compound, system, functional, remark, result
interstitial O near the interface of nitrided SiO2 on Si(110), "9.4 Å into the Si from interface 2, bonded to 2 Si at charge 0", DFT-HSE06, one site in one model, "net spin polarization N↑ − N↓ in charge state 0 0.00 Bohr magnetons; nearest-neighbor distance of the O atom, to Si, charge state 0 1.616 angstrom; net atomic charge on the O atom from IAO population analysis, charge state 0 -0.92 e"
O vacancy with added NH near the a-HfO2/a-InGa3Zn2O8 interface, "within non-crystalline HfO2, 0.2 Å from interface no. 1", DFT-HSE06, one site in one model; the passivant doesn't stay bonded at the defect, net spin polarization N↑ − N↓ in charge state +6 0.00 Bohr magnetons
O interstitial near the amorphous Al2O3/amorphous In3GaZn2O8 interface, "interface 2, 2.6 Å into a-In3GaZn2O8, charge +1: bonded to 1 O + 1 Zn, charge -2: bonded to 1 Ga + 1 In + 1 Zn", DFT-HSE06, one site in one model; its depth differs with its charge, "net spin polarization N↑ − N↓ in charge state -2 0.00 Bohr magnetons; nearest-neighbor distance of the O atom, to Ga, charge state -2 1.820 angstrom; net atomic charge on the O atom from IAO population analysis, charge state -2 -0.95 e"
Zn-on-Hf substitutional defect near the amorphous HfO2/amorphous In3GaZn2O8 heterointerface, "interface 1, depth 2.0 Å into a-HfO2, 8 oxygen neighbors", DFT-HSE06, one site in one model, "net spin polarization N↑ − N↓ in charge state -2 0.00 Bohr magnetons; nearest-neighbor distance of the Zn atom, to O, charge state -2 2.009 angstrom; net atomic charge on the Zn atom from IAO population analysis, charge state -2 1.52 e"
a Ge vacancy near the interface of HfO2/SiO2 on Si0.5Ge0.5(001) strained to Si, "1.7 Å into the Si0.5Ge0.5 from interface 1, the upper (001) face of Si0.5Ge0.5 against SiO2, at a site bonded to 4 Si", DFT-HSE06, one site in one model; the defect moves or rebonds away from this site, "net spin polarization N↑ − N↓ in charge state +1 1 Bohr magnetons; minimum Si–Si distance across the vacancy (q = +1) 2.39 angstrom; Hirshfeld spin moment of the Si atom carrying the most spin, charge state +1 0.52 Bohr magnetons"
V_In close to the interface of HfO2 and In-terminated InAs(001), "cation-terminated InAs(001)/HfO2, lower face, interface 2, 1.0 Å inside the InAs, 2 As + 2 O site coordination", DFT-HSE06, one site in one model; the defect moves or rebonds away from this site, "net spin polarization N↑ − N↓ in charge state 0 1 Bohr magnetons; shortest distance between neighbouring atoms across the vacancy, O-As, charge state 0 1.77 angstrom; Hirshfeld spin moment of the In atom carrying the most spin, charge state 0 0.28 Bohr magnetons"
an O vacancy with 2 N in place of 2 O beside it near the interface of amorphous SiO2 on amorphous InGaZnO4, 0.3 Å into the amorphous SiO2 from interface 1, DFT-HSE06, one site in one model, "net spin polarization N↑ − N↓ in charge state -1 1 Bohr magnetons; Hirshfeld spin moment of the Si atom carrying the most spin, charge state -1 0.26 Bohr magnetons"
oxygen vacancy with incorporated hydrogen near the interface between amorphous ZrO2 and the amorphous Al2O3 beneath it, "within non-crystalline Al2O3, 0.1 Å from interface no. 1", DFT-HSE06, one site in one model, "net spin polarization N↑ − N↓ in charge state -1 0.00 Bohr magnetons; nearest-neighbor distance of the H atom, to Zr, charge state -1 1.957 angstrom; net atomic charge on the H atom from IAO population analysis, charge state -1 -0.25 e"
As dangling bond (backed by two Ga and one In) with O in place of the As near the interface of Al2O3 on In0.5Ga0.5As(110), "1.0 Å deep in In0.5Ga0.5As from interface 2, the bottom (110) face of In0.5Ga0.5As in contact with Al2O3", DFT-HSE06, one site in one model, "net spin polarization N↑ − N↓ in charge state 0 0.00 Bohr magnetons; nearest-neighbor distance of the O atom, to Ga, charge state 0 1.795 angstrom; net atomic charge on the O atom from IAO population analysis, charge state 0 -0.82 e"
"C dangling bond with three Si back-bonds where B replaces the C, near an Al2O3/4H-SiC(0001) interface", "1.1 Å deep in 4H-SiC, interface 2, C-face (000-1) 4H-SiC/Al2O3", DFT-HSE06, one site in one model, "net spin polarization N↑ − N↓ in charge state -2 0.00 Bohr magnetons; nearest-neighbor distance of the B atom, to Si, charge state -2 1.906 angstrom; net atomic charge on the B atom from IAO population analysis, charge state -2 -1.18 e"
near-interface V_Si-H defect at SiO2 on the polar faces of 4H-SiC, "0.7 Å deep in 4H-SiC, interface 1, Si-face (0001) 4H-SiC/SiO2", DFT-HSE06, one site in one model; a broken-symmetry spin state, "net spin polarization N↑ − N↓ in charge state +1 0.00 Bohr magnetons; nearest-neighbor distance of the H atom, to C, charge state +1 1.095 angstrom; net atomic charge on the H atom from IAO population analysis, charge state +1 0.21 e; Hirshfeld spin moment of the C atom carrying the most spin, charge state +1 0.49 Bohr magnetons"
near-interface Si vacancy in HfO2/Si(001), "0.3 Å into the Si from interface 2, the lower (001) face of Si against HfO2, at a site bonded to 2 O + 2 Si", DFT-HSE06, one site in one model, "net spin polarization N↑ − N↓ in charge state -2 0.00 Bohr magnetons; minimum O–O distance across the vacancy (q = -2) 2.73 angstrom; Hirshfeld spin moment of the Si atom carrying the most spin, charge state -2 -0.10 Bohr magnetons"
interstitial H near the interface of amorphous La2O3 on amorphous SiO2, "4.2 Å into the amorphous SiO2 from interface 1, bonded to 1 O at charge +1, bonded to 1 Si at charge -1", DFT-HSE06, one site in one model; its depth differs with its charge, "net spin polarization N↑ − N↓ in charge state -1 0.00 Bohr magnetons; nearest-neighbor distance of the H atom, to Si, charge state -1 1.472 angstrom; net atomic charge on the H atom from IAO population analysis, charge state -1 -0.20 e"
an N dangling bond (backed by three Ga) with Se in place of the N near the interface of Si3N4 on the polar faces of GaN, "1.0 Å into the GaN from interface 2, the N face, (000-1), of GaN against Si3N4", DFT-HSE06, one site in one model, "net spin polarization N↑ − N↓ in charge state 0 0.00 Bohr magnetons; nearest-neighbor distance of the Se atom, to Ga, charge state 0 2.295 angstrom; net atomic charge on the Se atom from IAO population analysis, charge state 0 -0.02 e"
"interfacial N dangling bond backed by two Si and one Ga, with F added, in Si3N4 on the polar faces of Al0.25Ga0.75N", "interface 1, a-Si3N4 on the metal face of Al0.25Ga0.75N(0001), 1.1 Å into the Si3N4", DFT-HSE06, one site in one model, "net spin polarization N↑ − N↓ in charge state 0 0.00 Bohr magnetons; nearest-neighbor distance of the F atom, to N, charge state 0 1.443 angstrom; net atomic charge on the F atom from IAO population analysis, charge state 0 -0.22 e"
F-decorated As vacancy near the Al2O3 interface on the In-terminated InAs(001) surface, "interface 1 (cation-terminated upper (001) face of InAs under Al2O3), 2.0 Å into InAs", DFT-HSE06, one site in one model, "net spin polarization N↑ − N↓ in charge state 0 0.00 Bohr magnetons; nearest-neighbor distance of the F atom, to In, charge state 0 2.073 angstrom; net atomic charge on the F atom from IAO population analysis, charge state 0 -0.57 e"